DFT results

Compound & Space group & Theory & Remark & Result \\
\hline
RbNaBa5Sc4Sn4 & I4mm, tetragonal & r2SCAN+rVV10 & the magnetic order is undecided & largest site-resolved magnetic moment 0.37 Bohr magnetons; magnetization 0.00 T; magnitude of the spin polarisation of the Fermi-level density of states 0.00 %; energy advantage of parallel spin alignment over the best alternative arrangement -1 meV per magnetic atom \\
BeZn2Si3As6 & I-42d, tetragonal & r²SCAN & - & heat of formation -0.27 eV per atom \\